Task: estimate the vdW-DF-cx result for the Ta-Mo-Au compound TaMoAu (Cmmm) (remark: doubtful: the cell and its end members may not have kept one structure).
Answer: energy of mixing from Ta2Au and Mo2Au in the Fmmm structure -82.70 meV/atom